We ran r2SCAN on an H atom (neighbours Zn at 1.63 Å (which has 3 O), Zn at 2.13 Å (4 O), In at 2.21 Å (4 O); nearest O at 2.75 and 3.02 Å) at an O vacancy holding two H (charge +2; as one H on metal and a hydroxyl; the missing O was bonded to 2 In and 2 Zn; nearest metals Zn at 1.9 Å, Zn at 2.0 Å, In at 2.3 Å, In at 2.7 Å and Ga at 3.5 Å) in low-density amorphous structure of InGaZnO$_4$ at 5.24 grams per cubic centimetre (remark: such values missed their lab check, which had only other elements; a learned potential made the glass) and found that its ²H C_Q is 0.056 MHz and its electric-field-gradient (EFG) asymmetry η is 0.34.